formula; space group; theory; remark; formation energy [eV per atom]
orthorhombic MoNbSe8W2; Pmm2, #25; r2SCAN+D3(BJ); -; -0.74
tetragonal tritin tetroxide; P42/mbc, #135; optB86b-vdW; doubtful: it includes the strain energy of another functional's geometry; -1.67